Simulation summary

monoclinic ZrO$_2$, Zr-site Ti paired with an O monovacancy, charge +2, on the O site with 3 Zr at 2.05 to 2.16 Å, atom: Ti with 6 O at 1.89 to 2.27 Å, part of the defect by PBEsol ΔSCF on r²SCAN geometries (remark: such values missed their lab check, which had only other elements) → core-level Ti 2p binding-energy shift (relative to Ti on Zr's site at charge 0) 0.34 eV
ScAl (Pm$\bar{3}$m), free-standing [110] NW (diameter 0.64 nm), modeled as a periodic Al$_4$Sc$_4$ cell of 8 atoms by PBEsol on rescaled r²SCAN geometries → largest atomic magnetic moment 0.16 μB, lowest atomic magnetic moment (negative if opposed to the largest) 0.00 μB, net sum of the atomic magnetic moments (per 8-atom cell) 0.54 μB
β-ZrF$_4$(100) with one added ZrF$_4$ unit, ligand transfer F* + SiCl4 → Cl* + SiFCl3, which hands Cl to the added Zr atom (originally bonded to 6 F; already with 2 Cl in place of as many F), 1.54 nm² surface cell by r²SCAN+rVV10 (remark: the product has a lower form) → length of the new Cl-Zr bond in the product 2.35 Å
otherwise H-covered 3C-SiC(001)-2×1, reaction CH3Cl(g) → CH3* + Cl* (dissociative adsorption) at the two atoms of one dimer (bare Si and bare Si), 1.52 nm² cell by RPBE//r²SCAN+rVV10 (remark: r2SCAN+rVV10 missed its lab check on barriers) → activation barrier (from the adsorbed state) 0.46 eV, transition-state energy (relative to the separated reactants) 0.39 eV, reverse barrier 3.87 eV
O vacancy occupied by a single H atom in amorphous In$_2$O$_3$, 150-atom cells, averaged over sites by HSE06 (remark: a learned potential made the glass; not checked against measurements; the RPA puts such levels lower in energy; leaves out sites that trap nothing, so probably too deep for the whole film; some of its traps are shallow in r2SCAN, and may ionise in a larger cell) → transition level below conduction band (+1/-1) -1.36 eV, transition level below conduction band (+1/-1, after any downhill hop at each charge) -1.50 eV
the reaction Zr(CH3O)(MeCp)2(CH3)* → Zr(cyclo[C(CH2)CHCHCHCH])(CH3O)(MeCp)(CH3)* + H* on Si-terminated ZrSi2(021) (axes c < a < b) by optB88-vdW//rev-vdW-DF2 (remark: the same calculation in rev-vdW-DF2 missed its lab check) → activation barrier from the adsorbed reactant 1.46 eV, energy of the transition state relative to the gas-phase reactant -0.05 eV
near-interface Si dangling bond with three O back-bonds at SiO$_2$/Si-strained Si$_{0.5}$Ge$_{0.5}$(001), 3.6 Å into the amorphous SiO2 from interface 2, total charge 0, reaction: Si-H + HCl → Si-Cl + H2 by r2SCAN (remark: one path at one site in one model; not checked against measurements) → forward barrier 1.57 eV
InP, In-site Mg paired with a P monovacancy, most stable geometry for each charge state by DD-r²SCAN → relaxation volume (charge 0) -12.7 Å³, slope of the formation energy with tensile biaxial strain in the (001) plane (charge 0, minimum over orientations) 32 meV/%, slope of the formation energy with tensile biaxial strain in the (001) plane (charge 0, maximum over orientations) 89 meV/%, slope of the formation energy with tensile strain under uniaxial stress along [110] (charge 0, minimum over orientations) 7 meV/%, slope of the formation energy with tensile strain under uniaxial stress along [110] (charge 0, maximum over orientations) 81 meV/%